DFT results

When gaseous CuBr is calculated with PBE0-D3(BJ), the R(Cu-Br), central atom-ligand is 2.176 Å, the IAO atomic charge at the Cu centre is 0.55 e and the QTAIM atomic charge q(Cu) at the central atom is 0.49 e.